InAl3Se6 (space group Cm) was studied in HSE06@PBE, where its computed band-gap energy equals 1.41 eV. Within PBEsol, Sn5SeTe4 (space group I4/mmm) is found to have a mass per unit volume of 6.514 g/cc, an average nearest-neighbor distance ⟨dNN⟩ of 3.068 Å, a lattice constant a of 4.403 Å, a cell parameter along the c axis of 31.11 Å and a ⟨dNN⟩ (Sn site, 6-fold coordination) of 3.114 Å. Within r2SCAN, InAl3O6 (space group Cm) (+2.4% biaxial strain in the (010) plane, other dimensions held) is found to have an average nearest-neighbor distance ⟨dNN⟩ of 1.837 Å, a minimum first-shell distance around O of 1.759 Å and a largest O–ligand distance in the first coordination shell of 2.206 Å. Ti3PtSi4 (space group Pm) (+0.5% uniaxial deformation along [010]) was studied in PBE, where its largest Si–ligand distance in the first coordination shell equals 2.828 Å and its avg. transverse strain εT equals -0.203 %. Ga4GeTe8 (space group C2/m) was studied in PBE+D3(BJ), where its mean atomic volume equals 33.4 Å3/atom. BaSrZr2O6 (space group Cmmm) was studied in r2SCAN, where its mean atomic volume equals 14.5 Å3/atom. Within PBE, ScGaN2 (space group R-3m) is found to have a computed lowest direct band-gap energy E_dir of 2.897 eV. BiCl3 (space group Pm-3m) ((001)-plane biaxial strain: +1%) was studied in HSEsol, where its computed band-gap energy equals 1.58 eV. RhCuAl2 (space group Fm-3m) (applied [001]–[110] shear of +3.38%) was studied in PBE (remark: doubtful), where its shear stress τ equals 3.088 GPa. Measurements on GaN (wurtzite, P63mc) find a bulk modulus of 207 GPa (single crystal, X-ray diffraction). Within PBEsol, GaN (space group R-3m) is found to have a bulk modulus B of 151 GPa. Within PET-OMat-S+D3(BJ) (machine-learned potential), K2Na3Ag3Se4 (space group Cm) ((001)-plane biaxial strain: -1%) is found to have an E_strain of 0.880 meV atom⁻¹ and a mean biaxial stress (tension positive) of -0.524 GPa. Within PBEsol, GeCSi6 (space group Cm) (-3.6% biaxial strain in the (100) plane) is found to have a density of states within about 0.2 eV of the Fermi energy of 0.169 states/eV per atom, an E_strain of 31.42 meV atom⁻¹ and a mean biaxial stress (tension positive) of -7.681 GPa.